Calculated properties

orthorhombic BeZnTe₂ (space group Pmn2₁, #31), uniaxially strained by +2.4% along [001], zero transverse strain
functional: r²SCAN
remark: doubtful: the k-points may have missed a band edge, or a crossing of bands
calculated band gap: 2.40 eV

tetragonal ZnSc₂InN (space group P4/mmm, #123), fixed MgSc₂InN cell
functional: PBEsol
lowest zone-center optical phonon frequency (negative if imaginary): 43.14 cm-1
phonon-limited basal-plane resistivity at 300 K: 40.78 μΩ·cm
e-ph resistivity at 300 K (I ∥ c): 60.54 μΩ·cm
electron-phonon coupling parameter: 0.419
electron mean free path (EMFP) at 300 K: 5.207 nm

CaMg5As4 (space group P-3m1), -4.5% biaxial strain in the (10-10) plane
functional: r²SCAN
lowest zone-center optical phonon frequency (negative if imaginary): 72.34 cm-1

tetragonal Ga₂AlNP₂ (space group I4̄m2, #119), -2.4% isotropic strain within the (001) plane
functional: r²SCAN
volume: 16.6 Å3/atom